Computed values

Calculations on calcium substituting for magnesium (14-fold site) in Mg₃Ag₄Al in I4/mmm, tetragonal (substituted fraction x = 1/15) with HSE12s yield a density of states within about 0.4 eV of the Fermi level of 0.225 states/eV per atom. Calculations on Zn substituting for Co in Co4SnSb12 in Im-3 (1 in 8) with r2SCAN yield a lattice constant a of 9.217 Å, a mean distance from the doped site to its 6 nearest neighbours of 2.761 Å and a change in volume per atom of 2.584 %. Calculations on SnPb₅SeTe₅ in Pm, monoclinic with HSE06 yield a mean distance from Te to its 6 nearest neighbours of 3.243 Å. Calculations on a (010) film of MgNi₅ (~11 Å thick, outermost Ni replaced by Pt) with mBEEF yield a magnetic moment of 0.32 μB per atom. Calculations on In substituting for Al (site 6 of 9) in Pt4Cu2Al9 in P3m1 (1 in 27) with HSE06 yield a substitution energy of 0.74 eV. With LDA, we obtain for a sheet of ScIBr in P2₁/m, monoclinic (1 ML) a work function of 3.42 eV. With optB88-vdW, we obtain for a sheet of Re₂SSeTe₂ in P1̄, triclinic (3L) a calculated smallest direct gap of 1.008 eV. With PBEsol, we obtain for NiSb₂ in Pa3̄, cubic a density of states within about 0.4 eV of the Fermi level of 0.376 states/eV per atom. Calculations on neutral interstitial hydrogen in TmFe₄Cu₃O₁₂ in Im3̄, cubic (40-atom cell, μi = μi(pure element)) with PBEsol yield a formation energy of 0.22 eV. With r2SCAN, we obtain for a neutral Mn vacancy in BaMn2As2O in P4/mmm (24-atom cell, from the pure elements) (remark: doubtful: it includes the strain energy of another functional's geometry) a formation energy of 1.15 eV. With PET-MAD-S 1.6 (machine-learned potential), we obtain for the (112̄0) face of Cs₂PtF₆ in P3̄m1, trigonal (9.3 Å thick) a surface energy of 0.39 J/m². Calculations on BaAu₂ in I4₁/amd, tetragonal with HSE12 yield a calculated band gap of 0.00 eV. Calculations on the (010) face of Sc₂Ni₂Zn in Immm, orthorhombic (7.7 Å thick) with r2SCAN yield a mean distance to the nearest neighbour of 2.414 Å, a distance between the film's outermost nuclei of 7.056 Å and a shortest distance between two atoms of 2.185 Å. Calculations on neutral antisite indium on the tin sublattice in Ba₅In₂Sn in Fmmm, orthorhombic (32-atom cell, μi = μi(pure element)) with PET-MAD-S 1.6 (machine-learned potential) yield a formation energy of 1.00 eV. Calculations on the neutral bromine vacancy (4-fold site) in KBr₃ in R3̄m, rhombohedral (32-atom simulation cell) with TM yield a net spin moment of the cell of 1 μB and a largest spin moment on one atom of 0.340 μB. With MACE-MPA-0 (machine-learned potential), we obtain for VHf2NbC4 in C2/m a lowest optical phonon at the zone centre (negative if imaginary) of 125.6 cm⁻¹.